Calculated properties

## KReCl4F2 in I4/mmm, No. 139
DFT (PBEsol) results
remark: doubtful: the cell and its end members may not have kept one structure
mixing energy relative to KReF6 and KReCl6 in the Fm-3m structure: -11.83 meV per atom

## KReClF5 in I4mm, No. 107
DFT (PBEsol) results
remark: doubtful: the cell and its end members may not have kept one structure
mixing energy relative to KReF6 and KReCl6 in the Fm-3m structure: -7.020 meV per atom